Q: What does GGA-PBE give for beta-tin (I41/amd, #141) (external pressure of 2 GPa)?
A: The in-plane ρ_0 × λ (⊥ c) is 7.803 10⁻¹⁶ Ω m² and the out-of-plane (c-axis) ρλ product is 9.351 10⁻¹⁶ Ω m².

Q: What does GGA-PBEsol give for ZrWSi2 (P-6m2, #187)?
A: The in-plane ρ_0 × λ (⊥ c) is 9.854 10⁻¹⁶ Ω m² and the out-of-plane (c-axis) ρλ product is 12.15 10⁻¹⁶ Ω m².

Task: estimate the GGA-PBEsol result for hcp hafnium (P63/mmc, #194) (under biaxial strain of +2% in the (0001) plane).
Answer: in-plane ρ_0 × λ (⊥ c) 13.92 10⁻¹⁶ Ω m², out-of-plane (c-axis) ρλ product 12.29 10⁻¹⁶ Ω m², total energy per atom referenced to zero strain 11.24 meV per atom and ⟨σ_∥⟩ (tension positive) 4.055 GPa

Task: estimate the r²SCAN result for NbAl (I41/amd, #141).
Answer: in-plane ρ_0 × λ (⊥ c) 17.92 10⁻¹⁶ Ω m² and out-of-plane (c-axis) ρλ product 8.241 10⁻¹⁶ Ω m²

Q: What does GGA-PBEsol give for NiCuSn (I4mm, #107) (with the lattice vectors of NiCuAl)?
A: The in-plane ρ_0 × λ (⊥ c) is 8.252 10⁻¹⁶ Ω m² and the out-of-plane (c-axis) ρλ product is 12.02 10⁻¹⁶ Ω m².

Q: What does r²SCAN give for Ti2NbC2N (I4mm, #107)?
A: The in-plane ρ_0 × λ (⊥ c) is 8.461 10⁻¹⁶ Ω m², the out-of-plane (c-axis) ρλ product is 11.38 10⁻¹⁶ Ω m², the Poisson's ratio (Voigt–Reuss–Hill average) is 0.209, the polycrystalline longitudinal sound velocity is 9.655 km/s, the S-wave velocity of the polycrystalline material is 5.856 km/s and the Θ_D (elastic) is 884.2 K.

Q: What does GGA-PBEsol give for NiAl (P-6m2)?
A: The in-plane ρ_0 × λ (⊥ c) is 14.21 10⁻¹⁶ Ω m² and the out-of-plane (c-axis) ρλ product is 6.362 10⁻¹⁶ Ω m².

Task: estimate the GGA-PBEsol result for WTaN2 (P3m1, #156).
Answer: in-plane ρ_0 × λ (⊥ c) 8.648 10⁻¹⁶ Ω m² and out-of-plane (c-axis) ρλ product 10.94 10⁻¹⁶ Ω m²

Q: What does GGA-PBEsol give for hexagonal molybdenum phosphide (external pressure of 2 GPa)?
A: The in-plane ρ_0 × λ (⊥ c) is 12.42 10⁻¹⁶ Ω m² and the out-of-plane (c-axis) ρλ product is 8.960 10⁻¹⁶ Ω m².

Task: estimate the r²SCAN result for Ag (Fm-3m) (-3% biaxial strain in the (001) plane, other dimensions held).
Answer: in-plane ρ_0 × λ (⊥ c) 8.248 10⁻¹⁶ Ω m², out-of-plane (c-axis) ρλ product 8.194 10⁻¹⁶ Ω m², total energy per atom referenced to zero strain 23.21 meV per atom and ⟨σ_∥⟩ (tension positive) -7.873 GPa

Task: estimate the PBE+D3 result for hcp cadmium metal (P63/mmc, #194).
Answer: in-plane ρ_0 × λ (⊥ c) 12.80 10⁻¹⁶ Ω m² and out-of-plane (c-axis) ρλ product 11.29 10⁻¹⁶ Ω m²

Q: What does DFT-LDA give for α-aluminum (under biaxial strain of +0.8% in the (111) plane)?
A: The in-plane ρ_0 × λ (⊥ c) is 4.871 10⁻¹⁶ Ω m², the out-of-plane (c-axis) ρλ product is 4.981 10⁻¹⁶ Ω m², the total energy per atom referenced to zero strain is 1.028 meV per atom and the ⟨σ_∥⟩ (tension positive) is 1.298 GPa.

Task: estimate the GGA-PBE result for bcc tantalum metal (under biaxial strain of -1% in the (001) plane).
Answer: in-plane ρ_0 × λ (⊥ c) 4.202 10⁻¹⁶ Ω m², out-of-plane (c-axis) ρλ product 4.385 10⁻¹⁶ Ω m², total energy per atom referenced to zero strain 2.335 meV per atom and ⟨σ_∥⟩ (tension positive) -2.223 GPa

Q: What does LDA (VWN) give for fcc copper (+3% uniaxial deformation along [111])?
A: The in-plane ρ_0 × λ (⊥ c) is 6.578 10⁻¹⁶ Ω m² and the out-of-plane (c-axis) ρλ product is 6.654 10⁻¹⁶ Ω m².

Task: estimate the DFT-LDA result for TiWC (P3m1, #156).
Answer: in-plane ρ_0 × λ (⊥ c) 48.93 10⁻¹⁶ Ω m² and out-of-plane (c-axis) ρλ product 35.01 10⁻¹⁶ Ω m²

Q: What does r²SCAN give for WC-type MoN (P-6m2)?
A: The in-plane ρ_0 × λ (⊥ c) is 6.151 10⁻¹⁶ Ω m² and the out-of-plane (c-axis) ρλ product is 4.610 10⁻¹⁶ Ω m².

Task: estimate the GGA-PBE result for ZrWC (P3m1, #156).
Answer: in-plane ρ_0 × λ (⊥ c) 50.33 10⁻¹⁶ Ω m² and out-of-plane (c-axis) ρλ product 47.69 10⁻¹⁶ Ω m²

Q: What does GGA-PBEsol give for 1T-LiTiSe2?
A: The in-plane ρ_0 × λ (⊥ c) is 11.66 10⁻¹⁶ Ω m² and the out-of-plane (c-axis) ρλ product is 40.06 10⁻¹⁶ Ω m².

Q: What does r²SCAN give for TiMoC (I41md)?
A: The in-plane ρ_0 × λ (⊥ c) is 13.35 10⁻¹⁶ Ω m², the out-of-plane (c-axis) ρλ product is 17.61 10⁻¹⁶ Ω m², the Poisson's ratio (Voigt–Reuss–Hill average) is 0.338, the polycrystalline longitudinal sound velocity is 6.713 km/s, the S-wave velocity of the polycrystalline material is 3.323 km/s and the Θ_D (elastic) is 473.4 K.

Q: What does r²SCAN give for MoNbSi (P3m1, #156) (with the lattice vectors of TaNbSi)?
A: The in-plane ρ_0 × λ (⊥ c) is 9.198 10⁻¹⁶ Ω m² and the out-of-plane (c-axis) ρλ product is 10.25 10⁻¹⁶ Ω m².

Task: estimate the GGA-PBEsol result for hexagonal close-packed rhenium.
Answer: in-plane ρ_0 × λ (⊥ c) 6.839 10⁻¹⁶ Ω m² and out-of-plane (c-axis) ρλ product 4.479 10⁻¹⁶ Ω m²

Task: estimate the GGA-PBE result for palladium (Fm-3m, #225) (under biaxial strain of -2% in the (001) plane).
Answer: in-plane ρ_0 × λ (⊥ c) 4.115 10⁻¹⁶ Ω m², out-of-plane (c-axis) ρλ product 4.171 10⁻¹⁶ Ω m², total energy per atom referenced to zero strain 5.362 meV per atom and ⟨σ_∥⟩ (tension positive) -2.869 GPa

Task: estimate the WC result for hexagonal close-packed zinc.
Answer: in-plane ρ_0 × λ (⊥ c) 10.28 10⁻¹⁶ Ω m² and out-of-plane (c-axis) ρλ product 7.583 10⁻¹⁶ Ω m²

Q: What does GGA-PBEsol give for rock-salt lanthanum monoselenide (under biaxial strain of +1.5% in the (001) plane)?
A: The in-plane ρ_0 × λ (⊥ c) is 12.38 10⁻¹⁶ Ω m², the out-of-plane (c-axis) ρλ product is 11.47 10⁻¹⁶ Ω m², the total energy per atom referenced to zero strain is 7.586 meV per atom and the ⟨σ_∥⟩ (tension positive) is 2.838 GPa.

Task: estimate the r²SCAN result for HfTaN2 (P-6m2, #187).
Answer: in-plane ρ_0 × λ (⊥ c) 19.78 10⁻¹⁶ Ω m² and out-of-plane (c-axis) ρλ product 8.208 10⁻¹⁶ Ω m²

Task: estimate the revTPSS result for IrPtAl2 (P4/mmm, #123).
Answer: in-plane ρ_0 × λ (⊥ c) 17.88 10⁻¹⁶ Ω m² and out-of-plane (c-axis) ρλ product 8.042 10⁻¹⁶ Ω m²

Task: estimate the r²SCAN result for silver(I) oxide (P-3m1, #164) (with the lattice vectors of Ti2O).
Answer: in-plane ρ_0 × λ (⊥ c) 9.559 10⁻¹⁶ Ω m² and out-of-plane (c-axis) ρλ product 9.113 10⁻¹⁶ Ω m²

Q: What does r²SCAN give for rock-salt NbC (Fm-3m) (+0.8% biaxial strain in the (001) plane)?
A: The in-plane ρ_0 × λ (⊥ c) is 7.205 10⁻¹⁶ Ω m², the out-of-plane (c-axis) ρλ product is 7.233 10⁻¹⁶ Ω m², the total energy per atom referenced to zero strain is 3.031 meV per atom and the ⟨σ_∥⟩ (tension positive) is 5.331 GPa.

Task: estimate the r²SCAN result for B11 ZrAg (external pressure of 9 GPa).
Answer: in-plane ρ_0 × λ (⊥ c) 11.51 10⁻¹⁶ Ω m² and out-of-plane (c-axis) ρλ product 15.57 10⁻¹⁶ Ω m²

Task: estimate the GGA-PBEsol result for Ti2MoCN2 (I4/mmm, #139).
Answer: in-plane ρ_0 × λ (⊥ c) 5.534 10⁻¹⁶ Ω m², out-of-plane (c-axis) ρλ product 22.44 10⁻¹⁶ Ω m², Poisson's ratio (Voigt–Reuss–Hill average) 0.249, polycrystalline longitudinal sound velocity 9.243 km/s, S-wave velocity of the polycrystalline material 5.342 km/s and Θ_D (elastic) 830.3 K

Task: estimate the GGA-PBE result for CuAl (P-6m2, #187).
Answer: in-plane ρ_0 × λ (⊥ c) 12.64 10⁻¹⁶ Ω m² and out-of-plane (c-axis) ρλ product 12.11 10⁻¹⁶ Ω m²

Task: estimate the GGA-PBEsol result for TiWSi (P3m1, #156).
Answer: in-plane ρ_0 × λ (⊥ c) 26.82 10⁻¹⁶ Ω m² and out-of-plane (c-axis) ρλ product 35.39 10⁻¹⁶ Ω m²